Calculated properties

| compound | symmetry | case | theory | result |
|---|---|---|---|---|
| BePd | Pm-3m | on the lattice of MnPd | DFT-PBE | mean nearest-neighbor separation 2.691 Å; ⟨d⟩ from the Be site to its 8 NNs 2.691 Å |
| PdO8ICl | R3 | on the lattice of NiO8ICl | r2SCAN+rVV10 | mean nearest-neighbor separation 1.665 Å; ⟨d⟩ from the Pd site to its 6 NNs 2.169 Å |
| Hf2Zr2NbN5 | I4/mmm | +2% biaxial strain in the (110) plane, other dimensions held | DFT-PBE | mean nearest-neighbor separation 2.253 Å; minimum first-shell distance around N 2.222 Å; longest N–neighbour distance in the first coordination sphere 2.394 Å |
| TlInS3 | R3m | on the lattice of TlInSe3 | PBE+D3(BJ) | mean nearest-neighbor separation 2.670 Å; S-site bond distance averaged over the first neighbor shell 2.778 Å |
| ReSeTe | - | 2D slab | DFT-PBEsol | mean nearest-neighbor separation 2.563 Å; geometric thickness (center to center of the outermost atoms) 3.191 Å; lattice parameter a 3.528 Å; ⟨d⟩ from the Re site to its 6 NNs 2.589 Å |
| PbGe3 | P-6m2 | on the lattice of SnGe3 | DFT-PBEsol | mean nearest-neighbor separation 2.478 Å; ⟨d⟩ from the Pb site to its 4 NNs 2.685 Å |
| LaN | P63mc | on the lattice of AcN | DFT (r2SCAN) | mean nearest-neighbor separation 2.506 Å; ⟨d⟩ from the La site to its 4 NNs 2.542 Å |
| HfSnSe2Te2 | - | sheet | DFT-PBE | mean nearest-neighbor separation 2.757 Å; geometric thickness (center to center of the outermost atoms) 3.422 Å; lattice parameter a 3.870 Å; unit cell dimension b 7.041 Å; ⟨d⟩ from the Sn site to its 6 NNs 2.911 Å |